Calculated properties

r2SCAN meta-GGA predicts that Cd3ZnSeTe3 [R3m] (-0.75% biaxial strain in the (10-10) plane) has a lowest optical phonon at the zone centre (negative if imaginary) of 23.52 cm⁻¹. MACE-MPA-0 (machine-learned potential) gives LaIr₂B₂C [I4/mmm, No. 139] a lowest optical phonon at the zone centre (negative if imaginary) of 70.32 cm⁻¹. GGA-PBEsol gives Na₂KPO₄ [I-42m, No. 121] a lowest optical phonon at the zone centre (negative if imaginary) of 115.4 cm⁻¹, a mean electronic relative permittivity of 2.420, a long-wavelength refractive index (mean over directions) of 1.556 and a birefringence (extraordinary less ordinary index) of 0.012. N12 gives Hf₂SnSb₃ [P-4m2, No. 115] a lowest optical phonon at the zone centre (negative if imaginary) of 70.66 cm⁻¹.